At the optB88-vdW level, a PtNiCu2(010) slab (space group C2/m, No. 12) (3.9 Å thick layer) shows an electronic DOS in a window of about ±0.2 eV centered on the Fermi energy of 0.916 states/eV per atom, a degree of spin polarisation around E_F of -47.66 % and a largest atomic spin magnetic moment of 0.700 μ_B. According to r2SCAN, a CoNiGeSi(110) slab (space group Pmm2, No. 25) (6.7 Å thick layer) (remark: doubtful: the cell's symmetry or starting geometry may have kept it from a lower structure) has an electronic DOS in a window of about ±0.2 eV centered on the Fermi energy of 0.662 states/eV per atom. According to PBE, the (001) surface of C54 TiSi2 (space group Fddd) (6.4 Å film) has an electronic DOS in a window of about ±0.2 eV centered on the Fermi energy of 0.920 states/eV per atom. According to r2SCAN, a sheet of ZrPtS2Te2 (space group Pm) (2 layers) has an electronic DOS in a window of about ±0.2 eV centered on the Fermi energy of 0.227 states/eV per atom.